crystal & case & theory & remark & E_ads for reactive adsorption from the gas phase (negative if exothermic) [eV] \\
\hline
trimethylsiloxy-functionalized α-cristobalite SiO2(101) (2.4 OSiMe3 and 2.4 OH per nm²) with adsorbed N2O & coverage 0.61 per nm², reacted: CH3N2O (with CH3 from the surface, on Si) & r²SCAN+rVV10 & not checked against measurements; one of several forms of this termination; other products may be lower & -0.63 \\